Compound	Space group	Case	Method	Remark	Result
AlCl₃ adsorbate on the (101) surface of α-cristobalite SiO₂ with a single silanol coverage of 4.9 per nm²	-	intact molecule, surface coverage 0.61 nm^-2	r2SCAN+rVV10	-	Q_Bader(adsorbate), net 0.03 e; adsorption-induced vacuum level shift 0.56 eV
OCCHCO(a) → CHCO(a) + CO(a) on the ruthenium (101̄1) surface	-	-	optB88-vdW//rev-vdW-DF2	not checked against measurements	ΔE of reaction with adsorbates at infinite separation -0.24 eV
Hf in place of one Cu atom in the top plane of the Cu(110) surface	-	-	r2SCAN+rVV10 on rescaled rev-vdW-DF2 geometries	the same calculation in rev-vdW-DF2 missed its lab check on pure metals	formation energy of substitutional Hf on the Cu site (referenced to the elemental solids) 0.45 eV; energy of the impurity at this site relative to the same kind of site 3.7 Å deep (negative means more stable here) -0.01 eV
freestanding GaN thin film with (0001) orientation and 3 cation layers derived from the wurtzite structure (P63mc)	-	2×2 slab, F⁻ on the positive side and H⁺ on the negative side, each at a coverage of 3 per 35 Å²	r2SCAN+rVV10	not checked against measurements	mean cation q_Bader (cation layer 1 from the +P face) 1.76 e; mean cation q_Bader (cation layer 2 from the +P face) 1.62 e; mean cation q_Bader (cation layer 3 from the +P face) 1.63 e
NiSi2	Fm-3m	Si vacancy	PBEsol + dilute-defect thermodynamics with r2SCAN vibrations	the same calculation in r2SCAN missed its lab check on diffusion in compounds; which defect holds an off-stoichiometry is unsure	log10 c_eq (per lattice site) at 400 °C, stoichiometric composition -6.2; log10 of the equilibrium defect concentration per lattice site at 400 °C with 0.2 at.% excess Ni -5.1; log10 of the equilibrium defect concentration per lattice site at 400 °C with 0.2 at.% excess Si -7.7
the gas-phase oxidative addition MoCl4 + SiH4 → MoH(SiH3)Cl4	-	-	ωB97M-V//ωB97X-D3(BJ)	this method missed its lab check on transition metals' reaction enthalpies; a species has a lower, rearranged form	enthalpy of reaction at 298 K 133.4 kJ mol⁻¹; Gibbs free energy of the products relative to the reactants at 100 °C and 1 bar 185.4 kJ mol⁻¹; Gibbs free energy of the products relative to the reactants at 200 °C and 1 bar 199.1 kJ mol⁻¹; Gibbs free energy of the products relative to the reactants at 300 °C and 1 bar 212.6 kJ mol⁻¹; Gibbs free energy of the products relative to the reactants at 400 °C and 1 bar 225.9 kJ mol⁻¹
Cl-terminated Si(100)-(2×1) (one Cl per dimer atom)	-	Hf atom (in C11H13Hf; bonded to 11 C, and to Cl of the surface) of reacted HfCp2Me2 (split into C11H13ClHf (with Cl from the slab, with no bond to the surface) and CH3 (on Si)), areal coverage of 0.85 per square nanometer	HSE06 ΔSCF on r2SCAN+rVV10 geometries	not checked against measurements; other products may be lower; less sure for a transition metal in a compound	core-level Hf 4f7/2 binding-energy shift (relative to Hf bonded to 12 C in gaseous HfCp2Me2) 0.03 eV
the reaction SiHI2* → SiHI* + I* on Ni/Si-terminated NiSi(111)	-	-	r2SCAN+rVV10//rev-vdW-DF2	not checked against measurements	ΔE of reaction with adsorbates at infinite separation -0.75 eV
the reaction Si3H8* → SiH3SiH2SiH2* + H* on Si-terminated CoSi2(111)	-	-	rev-vdW-DF2	the saddle is mainly another motion than the bond's breaking	Si–H distance in the transition state, breaking bond 1.54 Å; abs(ν_imag) at the TS, rigid slab 98 cm-1; net atomic Bader charges summed over the adsorbate in the transition state -0.01 e; zero-point vibrational energy correction to the forward reaction barrier -0.04 eV
Li + S system (two neutral atoms in free space)	-	lowest state found, impact parameter b = 0, vs. E_cm	scalar-relativistic MP2	not checked against measurements; less sure, as one determinant describes the pair poorly	minimum internuclear distance at a collision energy of 1000 eV 0.2217 Å
a-Si₃N₄ with 4.3 NH₂/nm² and 4.3 NH/nm²	-	reaction N-H* + hexyne → N-(hexyne·H)* (hexyne = 3-hexyne), 1.16 nm² supercell, gas pressure 10 Pa	transition-state theory on rev-vdW-DF2//r2SCAN+rVV10	this method missed its lab check on sticking probabilities; its edge-sharing tetrahedra may be unusually reactive; one patch of a glass that a learned potential made; the slab has a lower form	log10 of the net rate per site in s⁻¹ at 150 °C, ignoring competing reactions -15.4; log10 of the net rate per site in s⁻¹ at 250 °C, ignoring competing reactions -12.8; log10 of the net rate per site in s⁻¹ at 350 °C, ignoring competing reactions -11.0; log10 of the net rate per site in s⁻¹ at 450 °C, ignoring competing reactions -9.7
amorphous indium gallium zinc oxide with an atomic ratio of In:Ga:Zn = 5:1:3	-	O atom (bonded to 3 In; 3.03 Å from the defect) at an O vacancy holding one H (charge +1; as H on metal; the missing O was bonded to 3 In and 1 Zn; nearest metals In at 2.0 Å, In at 2.4 Å, In at 2.5 Å, Zn at 2.9 Å and In at 3.4 Å)	r²SCAN	such values missed their lab check; a learned potential made the glass; the structure isn't a minimum in HSE06	oxygen-17 quadrupolar coupling C_Q 4.74 MHz; electric field gradient asymmetry parameter 0.46
Nb–O bond cleavage in NbO(OH)₂-ONbO(OH)₂ (a cluster model of Nb₂O₅) by H₂O₂ in aqueous solution with the reagent's O–O bond left intact	-	3 additional explicit waters, etchant concentration 1 mol/L, via initial coordination of the entering group to the metal	LC-ωPBE-D3(BJ)/SMD//B3LYP-D4	this method missed its lab check; the metal has fewer neighbors than in many solids, so may react far more easily than its film; the metal may hold too few waters; ωB97M-V's barriers on metals are below measured ones; forms with a further bridge, which can be much lower, were left out	ΔG‡ at 25 °C (maximum rise in G from the reactants or any prior minimum) 7.6 kJ mol⁻¹; log10 of the Eyring rate constant per bond (s⁻¹) at 25 °C and 1 M etchant 11.5
hydroxylated m-ZrO₂(1̄11), bridging OH coverage 4.5 nm⁻²	-	acetylacetone (enol) adsorbed, surface cell area 1.33 nm²	transition-state theory on ωB97M-V//r2SCAN+rVV10	not checked against measurements	Arrhenius E_a for molecular desorption at 250 °C 1.24 eV; log10 of the molecular desorption rate constant in s⁻¹ at 150 °C 3.7; log10 of the molecular desorption rate constant in s⁻¹ at 250 °C 6.6; log10 of the molecular desorption rate constant in s⁻¹ at 350 °C 8.5; log10 of the molecular desorption rate constant in s⁻¹ at 450 °C 9.8
4H-SiC	-	C-site F (FC), 4H polytype, charge +2, spin 1/2, on the quasi-cubic site of C, about Cs symmetry, nucleus: C with 4 Si at 1.87 to 1.89 Å, 4.55 Å from the atom with the most spin, mean of 2 alike	PBEsol on HSE06 geometries	this charge is never the stable one	isotropic ¹³C hyperfine coupling constant 19.4 MHz; dipolar ¹³C hyperfine coupling constant T (A∥ = a_iso + 2T) 0.58 MHz; ∫(ρ↑ − ρ↓) dV over the atom's Voronoi cell 0.010 electrons
the third transition state in the aqueous cleavage of the Si-O bond of SiF3-OB(OH)3⁻ (a cluster model of borosilicate glass) by HF	-	3 further explicit waters, etchant at 1 mol/L, associative path; at this point: Si-O forms	B3LYP-D4/C-PCM	-	Si-O bond distance (bond to the leaving group) 1.725 Å; imaginary frequency (absolute value) 82 cm-1; length of the forming Si–O bond 2.915 Å; forming bond–leaving group bond angle 71 degrees
one germanium atom incorporated on the cobalt sublattice of CoAl at 0.2 Å below the Al/Co-terminated (110) face	-	-	rev-vdW-DF2	-	vertical offset of Ge above the highest atoms of the clean substrate 0.45 Å; Ge displacement from the ideal lattice site 0.65 Å; shortest Ge–Al distance 2.62 Å; shortest Ge–Co distance 2.71 Å; Ge Bader charge -0.91 e; maximum host-atom displacement 0.20 Å
180° ferroelectric domain wall on (100) in tetragonal KNbO₃	-	out-of-plane-polarized, biaxial in-plane strain ε_∥ = -1%	GGA-PBEsol	not checked against measurements	domain wall formation energy (DWE) 16.8 mJ/m²; domain-to-domain polarization change, ΔP 91.0 μC/cm²
gas-phase reaction ScCl2(NiPr2) → ScCl2 + NiPr2	-	-	a collision-limit estimate on CCSD(T)//PBE0-D3(BJ)	not checked against measurements	upper bound on log10(k∞/s⁻¹) at 200 °C -25.3; upper bound on log10(k∞/s⁻¹) at 300 °C -17.4; upper bound on log10(k∞/s⁻¹) at 400 °C -11.9
gas-phase dissociative electron attachment e⁻ + MoCpF2 → MoCpF + F⁻	-	-	ωB97M-V//ωB97X-D3(BJ)	not checked against measurements; a ground state's spin is unsure	thermodynamic threshold energy at 0 K 1.48 eV
a-InGaZnO₄ (cooling rate 270 K/ps)	-	O atom (bonded to 3 In and 1 Ga; 2.65 Å from the defect) at an O vacancy holding one H (charge -1; as H on metal; the missing O was bonded to 1 In, 1 Ga and 1 Zn; nearest metals Zn at 1.6 Å, In at 2.0 Å, Ga at 2.5 Å, Zn at 3.1 Å and Zn at 3.5 Å)	r²SCAN	such values missed their lab check; a learned potential made the glass; it may ionize in a larger cell; metals trap two of the electrons, and in HSE06 such forms are almost never as stable as charge +1; includes a lasting rearrangement of the glass	oxygen-17 quadrupolar coupling C_Q -2.89 MHz; electric field gradient asymmetry parameter 0.46
the gas-phase dissociation AlBr3(py)⁺ → AlBr2(py) + Br⁺	-	py: pyridine	ωB97M-V//ωB97X-D3(BJ)	not checked against measurements	E_diss at 0 K 7.29 eV
an isolated pair of neutral K and Os atoms	-	lowest electronic state found, relative to the separate atoms	scalar-relativistic r2SCAN	not checked against measurements	interatomic potential at 0.7 Å 628.1 eV; interatomic potential at 0.8 Å 373.6 eV; interatomic potential at 0.9 Å 226.4 eV
K + Sc system (two neutral atoms in free space)	-	putative electronic ground state	scalar-relativistic r2SCAN	-	excitation energy from the lowest to the next electron configuration found at 0.2 Å 0.53 eV; excitation energy from the lowest to the next electron configuration found at 0.25 Å 0.03 eV; excitation energy from the lowest to the next electron configuration found at 0.3 Å 0.23 eV; excitation energy from the lowest to the next electron configuration found at 0.35 Å 0.02 eV; excitation energy from the lowest to the next electron configuration found at 0.45 Å 0.91 eV; excitation energy from the lowest to the next electron configuration found at 0.5 Å 0.14 eV
cleavage of the Sn–O bond by aqueous HF₂⁻ in the Sn(OH)₃-OSn(OH)₃ cluster model of SnO₂	-	3 additional explicit waters, etchant concentration 1 mol/L, via initial coordination of the entering group to the metal	ωB97M-V/C-PCM//B3LYP-D4	this method missed its lab check; includes the metal's uptake of water; the metal may hold too few waters; forms with a further bridge, which can be much lower, were left out	ΔG_PC relative to isolated reactants (T = 25 °C) -119.6 kJ mol⁻¹
CH₂CO(a) → CH₂(a) + CO(a) on the molybdenum (321) surface	-	-	harmonic transition-state theory on r2SCAN+rVV10//rev-vdW-DF2	the same calculation in rev-vdW-DF2 missed its lab check on barriers	lg(k_fwd/s⁻¹) at 200 °C 4.8; lg(k_fwd/s⁻¹) at 300 °C 6.3; lg(k_fwd/s⁻¹) at 400 °C 7.4; log10 of the reverse rate constant in s⁻¹ at 300 °C, per site at unit coverages 3.6; log10 of the reactive sticking coefficient at 300 °C 0.0
wurtzite AlN doped with 8.33% La on the cation sites	-	(0001) film, +3% biaxial strain, one Al₄₄La₄N₄₈ SQS	r2SCAN+rVV10	-	average effective coordination number of Al 3.9; d_mean(Al), bond length 1.929 Å; average effective coordination number of La 4.3; d_mean(La), bond length 2.355 Å; average effective coordination number of N 3.7; d_mean(N), bond length 1.935 Å
cleavage of hydrogen from surface-bound CHNH, with CNH and H both staying adsorbed, on θ-CuAl₂(001) terminated by aluminum	-	-	rev-vdW-DF2	this method missed its lab check	activation energy from the adsorbed reactant 1.56 eV
polar o-phase of HfO₂ (Pca2₁)	-	in-plane lattice fixed to the polar phase's (111) plane at 0% biaxial strain, most stable orientation of this phase	r2SCAN+rVV10	not checked against measurements	computed VBM–CBM gap 4.98 eV
hexagonal GeO₂	-	Ge-site W (WGe)	r2SCAN with HSE06 band edges	such peaks were too low in GaN	luminescence band maximum for radiative capture of a hole by the defect with charge +1 2.19 eV
a single W adatom at a B step (with a triangular microfacet) of Rh(111)	-	-	transition-state theory on r2SCAN+rVV10 with PBEsol's prefactor	this method missed its lab check on barriers; the adatom is metastable, as it's lower once it enters or rearranges the surface; the slab's magnetism may be an artefact	Γ_hop per path on the terrace at 25 °C 59000 s⁻¹; Γ_hop per path on the terrace at 100 °C 2e+06 s⁻¹; Γ_hop per path on the terrace at 250 °C 1.2e+08 s⁻¹; Γ_hop per path on the terrace at 400 °C 1.1e+09 s⁻¹
amorphous Al₂O₃ with a surface F density of 7.2 nm⁻²	-	reaction F* + MoOCl4 → MoOFCl4* (bound by one of its O in the place of that F), surface cell area 1.11 nm²	rev-vdW-DF2//r2SCAN+rVV10	not checked against measurements; one patch of a glass that a learned potential made; the slab has a lower form	reaction energy with the products still adsorbed, referenced to the separated reactants -0.52 eV